compound & symmetry & system & method & remark & result \\
\hline
α-quartz SiO2 & P3221 & vacancy of Si, net spin 0 μB at charge 0 and 1 μB at charge -1, in a metastable form at charge -1 & HISS & a lower electronic state was found; one charge is never the lowest (negative U); from an extrapolated curve; such values missed their lab check & reorganisation energy λ for q = -1, starting at the q = 0 equilibrium geometry 5.02 eV \\
Si(110), with one H on each top Si atom, after replacing 7.2 H per nm² by Cl & - & removal of one surface atom as SiCl2(g), 1.25 nm² cell & r2SCAN+rVV10 & not checked against measurements; an upper bound & lowest removal energy found among the sites, with any ligands supplied by the surface 4.13 eV \\
hydroxyl-covered monoclinic HfO2(-111) with OH densities of 2.3 nm⁻² (terminal) and 2.3 nm⁻² (bridging) & - & Cl atom (bonded to Cl; accepting an H bond from O) of intact adsorbed Cl2, θ = 0.76 nm⁻² & r2SCAN+rVV10 & - & Cl–Cl bond length 2.09 angstrom; H-to-acceptor distance in the hydrogen bond received from oxygen 2.43 angstrom; height relative to the topmost heavy atom of the surface before adsorption 1.9 angstrom \\
elementary step MoO2Cl2* + H* → MoO2Cl* + HCl* on Mo(110) & - & - & rev-vdW-DF2 & this method missed its lab check; probably too high; only an estimate, as no saddle converged & activation energy E_a (reference: reactants adsorbed separately) 2.47 eV \\